Simulation summary

PBE predicts that MgCdZn₂O₄ (P4mm, #99) has an electron effective mass of 0.21 m_e.
PBEsol predicts that YGaN₂ (R3̄m, #166) has an electron effective mass of 0.40 m_e.